{"formula": "NaBaScGe2O7", "sg": "P-1", "xc": "r2SCAN", "net spin moment [μB per atom]": 0.00}